Compound	Space group	Method	Magnetic moment [μB/atom]
Pt3Ta	No. 11	DFT-r2SCAN	0.00
SnCaAsBr3	No. 160	r²SCAN+rVV10	0.00